First-principles data

r²SCAN with a full core hole run on amorphous ternary oxide containing indium and gallium in a mole ratio of 3 to 1, O atom (neighbours In at 2.09 Å (which has 6 O), In at 2.12 Å (6 O), In at 2.18 Å (6 O), In at 2.31 Å (5 O)), defect-free, quenched sample 1, 1 eV broadening, energy scale calibrated to ZnO's measured peak (remark: not checked against measurements; a learned potential made the glass) finished: O K-edge XAS peak cross-section (1st of 2 peaks) = 1.28 Mb, X-ray absorption cross-section σ at the 2nd of 2 O K-edge peaks = 0.90 Mb
PBEsol ΔSCF on r²SCAN+rVV10 geometries run on bare AlN(10-10), Cl atom (bonded to Al, and to Al of the surface) of intact adsorbed AlMe2Cl, coverage 1.08 per nm² (remark: its lab check passed, but had no case like this; at best metastable, as a reacted form is lower) finished: Cl 2p3/2 BE (vs. E_vac of the adsorbate-free surface, one-point calibration to experiment) = 204.79 eV
ωB97M-V//ωB97X-D3(BJ) run on gas-phase dissociation As(OEt)⁻ → As⁻ + OEt (remark: not checked against measurements; a structure keeps a stray imaginary mode) finished: dissociation energy D_0 = 2.77 eV
HSE06-D3//r²SCAN+rVV10 run on acetylacetone (enol) adsorbed on fluorinated bixbyite Y2O3(111), with 3.1 bridging F per nm², coverage 0.52 per nm², intact (remark: not checked against measurements; at best metastable, as a reacted form is lower in r2SCAN+rVV10) finished: adsorption energy (negative if bound) = -1.71 eV
r²SCAN-D4//ωB97X-D3(BJ) run on gaseous BeI2, name: beryllium diiodide (remark: not checked against measurements) finished: vertical ionization potential = 9.44 eV, adiabatic ionization potential = 9.48 eV, adiabatic EA = 0.85 eV, vertical photodetachment energy of the anion = 1.78 eV
DFT (r2SCAN) run on InGaZnO₄ in the amorphous phase, Zn atom (bonded to 4 O; 3.84 Å from the defect) at interstitial H (charge +1; as a hydroxyl; nearest metals Ga at 2.4 Å, Zn at 2.6 Å, Ga at 2.6 Å, Ga at 3.1 Å and Zn at 3.1 Å) (remark: not checked against measurements; a learned potential made the glass; without the cell's charged background, about 0.2 eV higher per unit of positive charge; with the core hole its sign may differ) finished: ΔEB(Zn 1s, initial state) with respect to the pristine-film Zn average = -0.59 eV, initial-state Zn 1s core-level binding energy shift relative to the same atom in the defect-free structure = -0.07 eV
scalar-relativistic LDA run on isolated neutral Co–La atom pair, lowest electronic state found, spin-unrestricted (remark: unlike r2SCAN's) finished: twice the total spin projection (2S_z) at 0.6 Å = 2
ωB97M-V//ωB97X-D3(BJ) run on the gas-phase dissociation In(OAc)2 → In(OAc) + OAc (remark: not checked against measurements) finished: bond strength (BDE, 0 K) = 2.18 eV
r²SCAN with semicore states run on In-Ga-Zn oxide (amorphous, 5:1:6 metal atomic ratio), O atom (bonded to 2 In, 1 Ga and 1 Zn at 1.86 to 2.34 Å), defect-free, quenched sample 4 (remark: such values missed their lab check; a learned potential made the glass) finished: ¹⁷O C_Q = -3.08 MHz
hybrid DFT (HSE06) run on O vacancy decorated with 2 H near the interface of amorphous SiO₂ on amorphous InGaZnO₄ (model no. 2), 6.6 Å into the amorphous InGaZnO4 from interface 1 (remark: one site in one model; the passivant doesn't stay bonded at the defect; includes a wider rearrangement of the stack; an unsure charge correction; not checked against measurements) finished: total energy gain from adding 2 free H atoms, with the Fermi level at the bottom of the conduction band of amorphous InGaZnO₄ = 8.00 eV
RPBE//rev-vdW-DF2 run on H transfer from adsorbed C₂H₄ to the Mo/Si-terminated tetragonal MoSi₂(110) surface to give CH₂CH* and H* (remark: not checked against measurements) finished: reaction energy at infinite separation of the adsorbed species = 0.15 eV
DFT (PBEsol) run on [111] asymmetric tilt GB, 56.4°, (5̄ 9 4̄)/(1̄8 7 11), in fcc Ir (remark: not checked against measurements; may depend on the cell's size) finished: grain-boundary energy γGB = 1.56 J m⁻²
r²SCAN-D4//ωB97X-D3(BJ) run on electron-impact cracking of GeH(NH₂) gas to GeH⁺ + NH₂ + 2e⁻ (remark: not checked against measurements) finished: thermodynamic threshold (T = 0 K) = 11.65 eV
RPBE//rev-vdW-DF2 run on NH₃* decomposition to NH₂* + H* over Mo/N-terminated β-Mo₂N(001) finished: transition-state energy referenced to the vapour-phase reactant = 0.51 eV
DFT (r2SCAN) run on 4H-SiC in P63mc, S on Si's site, 4H polytype, charge +2, on the Si site with 4 C at 1.88 to 1.89 Å (remark: such values missed their lab check; the frozen core may make Si's shifts 10 to 20% too large) finished: mean initial-state Si 2p binding energy shift of 11 atoms at 3.1 Å from the defect centre, relative to the pristine crystal = 0.95 eV
PBEsol + harmonic transition-state theory on rescaled r²SCAN geometries and vibrations run on cubic molybdenum (Mo) in Im3̄m, cubic, P diffusing interstitially, under 1 bar of P2, as if the solution stayed dilute and no compound formed (remark: not checked against measurements; the barrier differs much at the rougher settings that chose the path) finished: log10 P (permeability in atoms/m/s, T = 100 °C) = -23.0, log10 P (permeability in atoms/m/s, T = 400 °C) = -5.2, log10 P (permeability in atoms/m/s, T = 800 °C) = 3.0